First-principles data

## R3m Sb2TeSe2(0001) covered by I-42d AgInSe2(110)
r²SCAN+rVV10 with HSE06 band edges results
remark: this method missed its lab check
barrier height for holes going from the film to the substrate: -0.68 eV
barrier height for electrons going from the substrate to the film: -0.13 eV

## GaN/a-BaO interface
DFT (r2SCAN) results
remark: a learned potential made the glass
gate dielectric density: 5.281 g/cm³
ε_inf (insulator): 3.736

## Na2HfGeTe4 (P2/m)
r²SCAN+rVV10 shifted to the HSE06 gap results
direct optical absorption coefficient α at λ = 589 nm: 51 per μm

## SrYbZn2O2S2 (P3m1)
DFT (r2SCAN) results
ytterbium 4f occupation number per atom: 13.8

## Y3MgRhIr2Sn2 (Amm2)
DFT (r2SCAN) results
principal EFG component V_zz at the Ir site: 30.0 ×10²¹ V/m²
asymmetry parameter η of the Ir EFG tensor: 0.82
Ir quadrupolar coupling magnitude: 592 MHz
max. NQR freq. (Ir): 328 MHz

## RuIrSb6 (C2/m)
r²SCAN+rVV10 results
Ir quadrupolar coupling magnitude: 130 MHz
max. NQR freq. (Ir): 65.3 MHz

## CaAu3 (P63/mmc)
DFT (r2SCAN) results
Au quadrupolar coupling magnitude: 152 MHz
max. NQR freq. (Au): 78.9 MHz

## Sr2NiRh (R3m)
r²SCAN with spin–orbit coupling results
magneto-crystalline anisotropy energy density K_MCA: -0.045 MJ/m³
magneto-crystalline anisotropy energy E_MCA: -0.017 meV per magnetic atom

## LaVSi3 (P63/mmc)
DFT (r2SCAN) results
remark: The state that began with all its spins parallel has lost its moments, and lies 71 meV per spin above this order in r2SCAN, which is far less than parallel spins do in the model. So its spins don't follow the model, and none of these values can be relied on
θ_CW: -219 K

## Rb6Cl5 (C2/m)
r²SCAN+rVV10 results
mean atomic volume: 38.9 Å3/atom

## V2CrMn3 (P4/mmm)
DFT (r2SCAN) results
remark: may be wrong, to judge by measurements
Curie temperature: 2950 K
mean-field estimate of the ordering temperature: 3820 K
θ_CW: -5840 K
magnon bandwidth W: 884 meV
spin-wave stiffness: 14000 meV Å²
A_ex: 71 pJ/m

## In(101)/Mg-terminated cubic perovskite-type KMgF3(001) interface
r²SCAN+rVV10 results
film–substrate separation: 3.01 Å

## Ni3Ir (I4/mmm)
DFT (r2SCAN) results
principal EFG component V_zz at the Ir site: -2.99 ×10²¹ V/m²
asymmetry parameter η of the Ir EFG tensor: 0.00
Ir quadrupolar coupling magnitude: 59.0 MHz
max. NQR freq. (Ir): 29.5 MHz

## Mg3Nb2O8 (Cmce), Nb_Mg center, site 4a at 0 0 0
r²SCAN with HSE06 band edges results
emission linewidth at room temperature for hole capture by the +1 charge state: 0.61 eV

## Li2CoFeO4 (Imma)
r²SCAN+U results
ΔE_f: -1.79 eV atom⁻¹

## KSc2F7 (Cmmm), Hf_Sc center
r²SCAN with HSE06 band edges results
remark: further charges may be stable
ZPL (h⁺ capture at q = 0): 6.82 eV
Franck-Condon shift d_FC for capture of a hole by a center of charge 0: 1.48 eV
average vibrational quantum for hole capture by a center of charge 0: 65 meV
lower limit of the Huang-Rhys parameter for hole capture at q = 0: 22.6
classical barrier for nonradiative hole capture in charge state 0: 4.81 eV
photoluminescence peak energy for radiative recombination of a valence-band hole with the defect in charge state 0: 5.34 eV